Crystal, Symmetry, System, Theory, Result, expt.
Ti₆FeSbO₁₆, Pmmm, -, r2SCAN+U, volumetric mass density 4.70 g/cc; energy above the lowest-energy combination of other phases 6 meV per atom, -
Al₃Zn₃Cu₅, P3m1, -, r2SCAN, volumetric mass density 6.70 g/cc; energy above the lowest-energy combination of other phases 17 meV per atom; cohesive energy per atom 3.32 eV atom⁻¹; electronic density of states at the Fermi level N(EF) 0.21 per eV per atom, -
CdMg₄S₅, P3m1, -, r2SCAN, volumetric mass density 2.65 g/cc; energy above the lowest-energy combination of other phases 21 meV per atom; cohesive energy per atom 3.75 eV atom⁻¹, -
Mn₃CrDy₃CaB₁₆, Pm, -, r2SCAN, volumetric mass density 6.53 g/cc; energy above the lowest-energy combination of other phases 7 meV per atom; electronic density of states at the Fermi level N(EF) 0.25 per eV per atom, -
BeMgS₂, I4̄2d, -, r2SCAN+rVV10, volumetric mass density 2.25 g/cc; energy above the lowest-energy combination of other phases 76 meV per atom; cohesive energy per atom 4.36 eV atom⁻¹, -
GaZn₂Cu₃, P3m1, -, r2SCAN, volumetric mass density 8.49 g/cc; energy above the lowest-energy combination of other phases 14 meV per atom; cohesive energy per atom 3.02 eV atom⁻¹; electronic density of states at the Fermi level N(EF) 0.11 per eV per atom, -
Mg₂₃La₆Si, Fm3̄m, -, r2SCAN, volumetric mass density 2.99 g/cc; energy above the lowest-energy combination of other phases -7 meV per atom; cohesive energy per atom 2.43 eV atom⁻¹; electronic density of states at the Fermi level N(EF) 0.66 per eV per atom, -
Y₂CTe, R3̄m, -, r2SCAN+rVV10, volumetric mass density 5.93 g/cc; cohesive energy per atom 5.83 eV atom⁻¹; electronic density of states at the Fermi level N(EF) 0.085 per eV per atom, -
V₃Zn₂Ag₂YO₁₂, I4₁/acd, -, r2SCAN, volumetric mass density 5.38 g/cc; energy above the lowest-energy combination of other phases 36 meV per atom; cohesive energy per atom 5.27 eV atom⁻¹, -
Lu4CON2, R-3m, -, r2SCAN, volumetric mass density 11.41 g/cc; energy above the lowest-energy combination of other phases 40 meV per atom; cohesive energy per atom 6.63 eV atom⁻¹; electronic density of states at the Fermi level N(EF) 0.13 per eV per atom, -
Al₄HfC₄, P3̄m1, -, r2SCAN, volumetric mass density 5.30 g/cc; energy above the lowest-energy combination of other phases 15 meV per atom; cohesive energy per atom 6.11 eV atom⁻¹; electronic density of states at the Fermi level N(EF) 0.04 per eV per atom, -
Ba8Bi10O27, R-3, -, r2SCAN, volumetric mass density 8.02 g/cc; energy above the lowest-energy combination of other phases 78 meV per atom; cohesive energy per atom 4.41 eV atom⁻¹; electronic density of states at the Fermi level N(EF) 0.06 per eV per atom, -
CsCu2NbTe4, Ama2, -, r2SCAN+rVV10, volumetric mass density 5.61 g/cc; energy above the lowest-energy combination of other phases -15 meV per atom; cohesive energy per atom 3.82 eV atom⁻¹, -
Mg2SnAs2, P-3m1, -, r2SCAN+rVV10, volumetric mass density 4.48 g/cc; cohesive energy per atom 3.10 eV atom⁻¹, -
cubic strontium titanium trioxide, Pm3̄m, -, r2SCAN, volumetric mass density 5.11 g/cc; energy above the lowest-energy combination of other phases -46 meV per atom; cohesive energy per atom 6.44 eV atom⁻¹, density = 5.1 g/cm³
Nb₉TaSc₁₀O₄₀, C2, -, r2SCAN, volumetric mass density 4.90 g/cc; energy above the lowest-energy combination of other phases 37 meV per atom; cohesive energy per atom 7.00 eV atom⁻¹, -
PtMgGe, F4̄3m, -, r2SCAN, volumetric mass density 8.81 g/cc; energy above the lowest-energy combination of other phases 31 meV per atom; cohesive energy per atom 4.37 eV atom⁻¹; electronic density of states at the Fermi level N(EF) 0.43 per eV per atom, -
ScZr2N3, I4/mmm, -, r2SCAN, volumetric mass density 6.31 g/cc; energy above the lowest-energy combination of other phases 5 meV per atom; cohesive energy per atom 7.01 eV atom⁻¹; electronic density of states at the Fermi level N(EF) 0.24 per eV per atom, -
GeNbCl8, Cmmm, -, r2SCAN+rVV10, volumetric mass density 2.83 g/cc; energy above the lowest-energy combination of other phases 15 meV per atom; cohesive energy per atom 3.48 eV atom⁻¹, -
BeLiSb, P6₃mc, -, r2SCAN+rVV10, volumetric mass density 4.54 g/cc; energy above the lowest-energy combination of other phases 6 meV per atom; cohesive energy per atom 3.10 eV atom⁻¹, -
InGa3S4, Cmce, -, r2SCAN+rVV10, volumetric mass density 4.12 g/cc; energy above the lowest-energy combination of other phases 20 meV per atom; cohesive energy per atom 3.74 eV atom⁻¹, -
AcC₂, I4/mmm, -, r2SCAN, volumetric mass density 7.30 g/cc; cohesive energy per atom 6.51 eV atom⁻¹; electronic density of states at the Fermi level N(EF) 0.32 per eV per atom, -
Ni₆Dy₃CaP₆O₂, Pmma, -, r2SCAN, volumetric mass density 7.09 g/cc; energy above the lowest-energy combination of other phases 17 meV per atom; electronic density of states at the Fermi level N(EF) 0.41 per eV per atom, -
ZnMg₃₁O₃₂, P4/mmm, -, r2SCAN, volumetric mass density 3.71 g/cc; energy above the lowest-energy combination of other phases 3 meV per atom; cohesive energy per atom 5.20 eV atom⁻¹, -
Ag₃PSe₄, P4̄3m, without spin polarization, r2SCAN+rVV10, volumetric mass density 5.61 g/cc; cohesive energy per atom 3.05 eV atom⁻¹; electronic density of states at the Fermi level N(EF) 0.108 per eV per atom, -
Hf3Ti, P63/mmc, -, r2SCAN, volumetric mass density 11.47 g/cc; energy above the lowest-energy combination of other phases 32 meV per atom; cohesive energy per atom 5.92 eV atom⁻¹; electronic density of states at the Fermi level N(EF) 0.71 per eV per atom, -
magnesium hydroxide bromide (Mg(OH)Br), P3̄m1, -, r2SCAN+rVV10, volumetric mass density 3.48 g/cc; energy above the lowest-energy combination of other phases 155 meV per atom; cohesive energy per atom 3.83 eV atom⁻¹, -
rock-salt europous oxide, -, -, r2SCAN, volumetric mass density 8.68 g/cc; energy above the lowest-energy combination of other phases -105 meV per atom; cohesive energy per atom 5.54 eV atom⁻¹; electronic density of states at the Fermi level N(EF) 0.47 per eV per atom, density = 8.197 g/cm³
LaWB4, Pbam, -, r2SCAN, volumetric mass density 8.74 g/cc; energy above the lowest-energy combination of other phases 34 meV per atom; cohesive energy per atom 6.60 eV atom⁻¹, -
SnIn₃, Pm3̄m, -, r2SCAN+rVV10, volumetric mass density 7.40 g/cc; cohesive energy per atom 2.80 eV atom⁻¹; electronic density of states at the Fermi level N(EF) 0.46 per eV per atom, -
NaAu2Tl, Pmma, -, r2SCAN, volumetric mass density 11.14 g/cc; energy above the lowest-energy combination of other phases 58 meV per atom; cohesive energy per atom 2.73 eV atom⁻¹; electronic density of states at the Fermi level N(EF) 0.31 per eV per atom, -
PbSe₄, P2₁, -, r2SCAN+rVV10, volumetric mass density 6.14 g/cc; cohesive energy per atom 3.01 eV atom⁻¹, -